## shorted capacitor of wurtzite Al0.67Sc0.33N (0001) on Ti-ended TiN(111) and under Ru(0001), 8 cation planes thick, ordered alloy with zigzag chains of the rarer cation, rock-salt TiN and hcp Ru strained to fit the film, abrupt single-domain model, at the bottom electrode
LDA on r2SCAN+rVV10 geometries results
remark: the same calculation in r2SCAN+rVV10 missed its lab check; the bottom electrode is strained by up to 5.6%; includes any change in the interface's bonding
Δφ_Bn on switching P from pointing toward the electrode to pointing away from it: -0.88 eV

## a shorted capacitor of polar (Pca21) ZrO2 (111) between V-ended VN(111) electrodes, 6 cation planes thick, rock-salt VN strained to fit the film, abrupt single-domain model, polarization counted from cubic fluorite
PBEsol on r2SCAN+rVV10 geometries results
remark: the same calculation in r2SCAN+rVV10 missed its lab check; the electrode is strained by up to 6.5%; an electrode reconstructed; includes any change in the interface's bonding
Δφ_Bn on switching P from pointing toward the electrode to pointing away from it: -0.26 eV

## a shorted capacitor of wurtzite ZnO (0001) between Si-ended NiSi2(111) electrodes, 8 cation planes thick, fluorite-type NiSi2 strained to fit the film, abrupt single-domain model
PBEsol on r2SCAN+rVV10 geometries results
remark: the same calculation in r2SCAN+rVV10 missed its lab check; carriers spilled into the film in r2SCAN+rVV10, so barriers and fields reflect a pinned band edge, not the interface; includes any change in the interface's bonding
Δφ_Bn on switching P from pointing toward the electrode to pointing away from it: -0.49 eV

## a shorted capacitor of wurtzite AlN (0001) between Al-ended NiAl(001) electrodes, 8 cation planes thick, CsCl-type NiAl strained to fit the film, abrupt single-domain model
r2SCAN+rVV10 results
remark: this method missed its lab check; the electrode is strained by up to 6.0%; includes any change in the interface's bonding
Δφ_Bn on switching P from pointing toward the electrode to pointing away from it: -0.95 eV
change in electron Schottky barrier height on polarization reversal, scaled to a thick film (P away from minus toward the electrode): -0.92 eV
effective screening length λ_eff: -0.030 angstrom

## wurtzite Al0.86Sc0.14N(0001) thin-film capacitor with its top and bottom Pt(111) electrodes shorted together, single-domain film of 8 cation layers, minority cations ordered in zigzag chains, sharp interfaces, fcc Pt electrodes strained to the film lattice
PBEsol with a finer k-mesh on r2SCAN+rVV10 geometries results
remark: the same calculation in r2SCAN+rVV10 missed its lab check; includes any change in the interface's bonding
Δφ_Bn on switching P from pointing toward the electrode to pointing away from it: -0.20 eV

## P4mm PbTiO3(001) ferroelectric capacitor with SrO-terminated SrRuO3(001) top and bottom electrodes in short circuit, 17 cation planes thick, ending in TiO2, cubic perovskite SrRuO3 strained to fit the film, abrupt single-domain model, with Zr in place of all the outermost cations at its top interface, at the bottom electrode
LDA on r2SCAN+rVV10 geometries results
remark: the same calculation in r2SCAN+rVV10 missed its lab check; sensitive to spin; a band edge is near the Fermi level in r2SCAN+rVV10, so carriers may spill into the film; carriers spilled into the film in r2SCAN+rVV10, so barriers and fields reflect a pinned band edge, not the interface; includes any change in the interface's bonding
Δφ_Bn on switching P from pointing toward the electrode to pointing away from it: 1.66 eV

## a shorted capacitor of polar (Pca21) ZrO2 (001) between Hf-ended HfN(111) electrodes, 8 cation planes thick, rock-salt HfN strained to fit the film, abrupt single-domain model, polarization counted from cubic fluorite
LDA on r2SCAN+rVV10 geometries results
remark: the same calculation in r2SCAN+rVV10 missed its lab check; a band edge is near the Fermi level in r2SCAN+rVV10, so carriers may spill into the film; includes any change in the interface's bonding
Δφ_Bn on switching P from pointing toward the electrode to pointing away from it: 0.56 eV

## a shorted capacitor of tetragonal (P4mm) BaTiO3 (001) between Rh(001) electrodes, 17 cation planes thick, ending in TiO2, fcc Rh strained to fit the film, abrupt single-domain model
PBEsol with a finer k-mesh on r2SCAN+rVV10 geometries results
remark: the same calculation in r2SCAN+rVV10 missed its lab check; carriers spilled into the film in r2SCAN+rVV10, so barriers and fields reflect a pinned band edge, not the interface; includes any change in the interface's bonding
Δφ_Bn on switching P from pointing toward the electrode to pointing away from it: 0.46 eV

## TiN(001)/P4mm-PbTiO3(001)/TiN(001) capacitor under short-circuit boundary conditions, 17 cation planes thick, ending in PbO, rock-salt TiN strained to fit the film, abrupt single-domain model
TASK on r2SCAN+rVV10 geometries results
remark: the same calculation in r2SCAN+rVV10 missed its lab check; the electrode is strained by up to 8.1%; carriers spilled into the film in r2SCAN+rVV10, so barriers and fields reflect a pinned band edge, not the interface; includes any change in the interface's bonding
Δφ_Bn on switching P from pointing toward the electrode to pointing away from it: -0.07 eV

## polar tetragonal (P4mm) BaTiO3(001) slab between the (001) faces of two short-circuited platinum electrodes, thickness 17 cation planes, terminated by TiO2, in-plane biaxial strain -2%, face-centered cubic platinum strained to match the ferroelectric, abrupt junctions, single-domain state
LDA on r2SCAN+rVV10 geometries results
remark: the same calculation in r2SCAN+rVV10 missed its lab check; sensitive to the k-mesh; carriers spilled into the film in r2SCAN+rVV10, so barriers and fields reflect a pinned band edge, not the interface; includes any change in the interface's bonding
Δφ_Bn on switching P from pointing toward the electrode to pointing away from it: 0.64 eV

## a shorted capacitor of tetragonal (P4mm) PbZr0.5Ti0.5O3 (001) between SrO-ended SrRuO3(001) electrodes, 17 cation planes thick, ending in (Zr,Ti)O2, ordered alloy, cubic perovskite SrRuO3 strained to fit the film, abrupt single-domain model
PBEsol with a finer k-mesh on r2SCAN+rVV10 geometries results
remark: the same calculation in r2SCAN+rVV10 missed its lab check; sensitive to spin; a band edge is near the Fermi level in r2SCAN+rVV10, so carriers may spill into the film; includes any change in the interface's bonding
Δφ_Bn on switching P from pointing toward the electrode to pointing away from it: 1.81 eV

## ferroelectric Pca2_1 Hf0.5Zr0.5O2(001) film sandwiched between W(110) electrodes under short-circuit conditions, 8 cation planes thick, ordered alloy, bcc W strained to fit the film, abrupt single-domain model, polarization counted from cubic fluorite, with 1/2 O added for each outermost cation at its top interface, at the bottom electrode
RPBE on r2SCAN+rVV10 geometries results
remark: the same calculation in r2SCAN+rVV10 missed its lab check; includes any change in the interface's bonding
Δφ_Bn on switching P from pointing toward the electrode to pointing away from it: -0.33 eV

## P4mm BaTiO3(001) ferroelectric capacitor with RuO2-terminated SrRuO3(001) top and bottom electrodes in short circuit, single-domain BaO-terminated slab at -2% biaxial misfit strain, 17 cation layers thick, cubic perovskite SrRuO3 constrained to the slab's in-plane lattice, abrupt contacts
LDA on r2SCAN+rVV10 geometries results
remark: the same calculation in r2SCAN+rVV10 missed its lab check; sensitive to spin; carriers spilled into the film in r2SCAN+rVV10, so barriers and fields reflect a pinned band edge, not the interface; includes any change in the interface's bonding
Δφ_Bn on switching P from pointing toward the electrode to pointing away from it: 1.16 eV

## hexagonal wurtzite AlN(0001) slab between the N-terminated (111) surfaces of two VN electrodes shorted together, 8 cation layers thick, rock-salt VN strained to match the film, abrupt interfaces, single domain
r2SCAN+rVV10 results
remark: this method missed its lab check; the electrode is strained by up to 5.6%; an electrode reconstructed; includes any change in the interface's bonding
Δφ_Bn on switching P from pointing toward the electrode to pointing away from it: -0.53 eV
change in electron Schottky barrier height on polarization reversal, scaled to a thick film (P away from minus toward the electrode): -0.52 eV
effective screening length λ_eff: -0.017 angstrom

## P4mm PbZr0.5Ti0.5O3(001) ferroelectric capacitor with NbO2-terminated SrNbO3(001) top and bottom electrodes in short circuit, 17 cation planes thick, ending in PbO, ordered alloy, cubic perovskite SrNbO3 strained to fit the film, abrupt single-domain model
PBEsol on r2SCAN+rVV10 geometries results
remark: the same calculation in r2SCAN+rVV10 missed its lab check; sensitive to spin; carriers spilled into the film in r2SCAN+rVV10, so barriers and fields reflect a pinned band edge, not the interface; includes any change in the interface's bonding
Δφ_Bn on switching P from pointing toward the electrode to pointing away from it: 0.44 eV

## a shorted capacitor of tetragonal (P4mm) BaTiO3 (001) between V(001) electrodes, 17 cation planes thick, ending in TiO2, bcc V strained to fit the film, abrupt single-domain model
PBEsol on r2SCAN+rVV10 geometries results
remark: the same calculation in r2SCAN+rVV10 missed its lab check; the electrode is strained by up to 5.9%; carriers spilled into the film in r2SCAN+rVV10, so barriers and fields reflect a pinned band edge, not the interface; includes any change in the interface's bonding
Δφ_Bn on switching P from pointing toward the electrode to pointing away from it: 0.21 eV

## wurtzite AlN(0001) sandwiched between short-circuited N-terminated WN(0001) electrodes, 8 cation layers thick, NiAs-type WN strained to match the film, abrupt interfaces, single domain
r2SCAN+rVV10 results
remark: this method missed its lab check; an electrode reconstructed; sensitive to spin; includes any change in the interface's bonding
Δφ_Bn on switching P from pointing toward the electrode to pointing away from it: -0.11 eV
change in electron Schottky barrier height on polarization reversal, scaled to a thick film (P away from minus toward the electrode): -0.11 eV
effective screening length λ_eff: -0.004 angstrom

## a shorted capacitor of wurtzite AlN (0001) between Hf-ended HfN(111) electrodes, 8 cation planes thick, rock-salt HfN strained to fit the film, abrupt single-domain model
PBEsol with a finer k-mesh on r2SCAN+rVV10 geometries results
remark: the same calculation in r2SCAN+rVV10 missed its lab check; includes any change in the interface's bonding
Δφ_Bn on switching P from pointing toward the electrode to pointing away from it: -1.50 eV

## Hf0.5Zr0.5O2(001) thin-film capacitor (polar Pca21 phase, LaO-terminated LaNiO3(001) electrodes, short-circuited), 8 cation planes thick, ordered alloy, cubic perovskite LaNiO3 strained to fit the film, abrupt single-domain model, polarization counted from cubic fluorite
PBEsol on r2SCAN+rVV10 geometries results
remark: the same calculation in r2SCAN+rVV10 missed its lab check; the electrode is strained by up to 6.2%; an electrode reconstructed; includes any change in the interface's bonding
Δφ_Bn on switching P from pointing toward the electrode to pointing away from it: 0.30 eV

## shorted ferroelectric capacitor with P4mm PbTiO3(001) meeting the terminal Ni plane of NiAl(001) at both interfaces, PbO-terminated film of 17 cation planes, NiAl electrodes (CsCl structure) coherently strained to the film, sharp interfaces, monodomain
r2SCAN+rVV10 results
remark: this method missed its lab check; includes any change in the interface's bonding
Δφ_Bn on switching P from pointing toward the electrode to pointing away from it: 0.68 eV
change in electron Schottky barrier height on polarization reversal, scaled to a thick film (P away from minus toward the electrode): 0.75 eV
effective screening length λ_eff: 0.036 angstrom

## shorted metal-insulator-metal capacitor with RhAl(110) electrodes and a wurtzite GaN(0001) dielectric, 8 cation layers thick, CsCl-type RhAl strained to match the film, abrupt interfaces, single domain
LDA on r2SCAN+rVV10 geometries results
remark: the same calculation in r2SCAN+rVV10 missed its lab check; the electrode is strained by up to 7.4%; includes any change in the interface's bonding
Δφ_Bn on switching P from pointing toward the electrode to pointing away from it: -0.67 eV

## hexagonal wurtzite Al0.67Sc0.33N(0001) slab between the Ta-terminated (111) surfaces of two TaN electrodes shorted together, 8 cation layers, ordered alloy whose minority cations form zigzag chains, rocksalt TaN pseudomorphic to the film, single ferroelectric domain, abrupt junctions
LDA on r2SCAN+rVV10 geometries results
remark: the same calculation in r2SCAN+rVV10 missed its lab check; the electrode is strained by up to 5.4%; a band edge is near the Fermi level in r2SCAN+rVV10, so carriers may spill into the film; includes any change in the interface's bonding
Δφ_Bn on switching P from pointing toward the electrode to pointing away from it: 0.66 eV

## polar tetragonal (P4mm) PbTiO3(001) slab between the (001) faces of two short-circuited platinum electrodes, 17 cation planes thick, ending in PbO, fcc Pt strained to fit the film, single domain, with Ba in place of all the outermost cations at its top interface, at the bottom electrode
TASK on r2SCAN+rVV10 geometries results
remark: the same calculation in r2SCAN+rVV10 missed its lab check; carriers spilled into the film in r2SCAN+rVV10, so barriers and fields reflect a pinned band edge, not the interface; an interface reacted; includes any change in the interface's bonding
Δφ_Bn on switching P from pointing toward the electrode to pointing away from it: 0.29 eV

## a shorted capacitor of polar (Pca21) Hf0.5Zr0.5O2 (111) between Ru(0001) electrodes, 6 cation planes thick, ordered alloy, at -2% biaxial strain, hcp Ru strained to fit the film, abrupt single-domain model, polarization counted from cubic fluorite
RPBE on r2SCAN+rVV10 geometries results
remark: the same calculation in r2SCAN+rVV10 missed its lab check; includes any change in the interface's bonding
Δφ_Bn on switching P from pointing toward the electrode to pointing away from it: -0.21 eV